Computed values

orthorhombic LaYO3 (space group Pnma) was studied in r2SCAN, where its energy above the convex hull equals 16 meV/atom, its cohesive energy per atom equals 7.08 eV atom⁻¹ and its density equals 6.00 g/cm3.
The (100) surface of VPt (space group P4/mmm) (ending in V over Pt) was studied in r2SCAN, where its WF equals 3.72 eV.
Within r2SCAN, the Re–vacancy pair moving on the Ta sublattice in WC-type TaN (space group P-6m2) is found to have a ΔEm for migration in the (0 0 1) plane of 3.78 eV, a highest solute-jump saddle-point energy Esp of 3.78 eV and an upper bound to the energy barrier for migration in three dimensions of 4.01 eV.
A Sb-on-Ga antisite defect (Sb_Ga) in ordered GaSb0.5As0.5 (space group I-42d) (at the allowed chemical potentials that minimize its formation energy) was studied in r2SCAN+rVV10 with HSE06 band edges, where its defect formation energy ΔHD,q (q = +2, EF = EV) equals 0.93 eV, its defect formation energy ΔHD,q (q = +1, EF = EV) equals 1.28 eV, its defect formation energy ΔHD,q (q = 0, EF = EV) equals 1.97 eV, its defect formation energy ΔHD,q (q = -1, EF = EV) equals 3.37 eV and its defect formation energy ΔHD,q (q = -2, EF = EV) equals 4.60 eV.
Within r2SCAN with HSE06 band edges, N on the O site (N_O) in BaS2O7 (space group P-1) (2i, frac. coords. 0.17 0.52 0.83, growth conditions minimizing the defect's E_form) is found to have a defect formation energy ΔHD,q (q = +1, EF = EV) of 2.79 eV, a defect formation energy ΔHD,q (q = 0, EF = EV) of 3.22 eV and a defect formation energy ΔHD,q (q = -1, EF = EV) of 5.73 eV.
Within PBE0, a defect pair of Al on the Hf site and Al on the Hf site (Al_Hf–Al_Hf) in m-HfO2 is found to have a transition level ε(0/2−) measured from the VBM of 2.16 eV.
Within r2SCAN with HSE06 band edges, N on C's site in Al2CS (space group P-4m2) (in the growth that favours it most) is found to have a midgap formation energy of -0.48 eV.
A vacancy on the Se sublattice (V_Se) in skippenite (Bi2TeSe2) (at the allowed chemical potentials that minimize its formation energy) was studied in r2SCAN+rVV10 with HSE06 band edges, where its defect formation energy ΔHD,q (q = +2, EF = EV) equals -0.52 eV, its defect formation energy ΔHD,q (q = +1, EF = EV) equals 0.40 eV and its defect formation energy ΔHD,q (q = 0, EF = EV) equals 1.11 eV.
Within r2SCAN, the (111) surface plane of CsCl-type YRh (terminated by a half-occupied layer of Rh over Y) is found to have a Δz of surface Rh (positive away from the slab center) of -0.52 Å.
The (001) surface plane of Ag2InGaTe4 (space group I-4) (terminated by a half-occupied layer of Te over AgGa, from the bulk band edges) was studied in r2SCAN+rVV10, where its E_vac − E_CBM equals 4.19 eV.
In experiments on NiSi2 (Fm-3m), the work function is 5.03 eV. Within r2SCAN, the (110) surface of NiSi2 (space group Cmce) (ending in Si over Ni) is found to have a WF of 4.87 eV.
The (001) surface plane of Sc3AsSe2 (space group Immm) (terminated by Se over Sc) was studied in r2SCAN, where its Δz of surface Se (positive away from the slab center) equals 0.08 Å.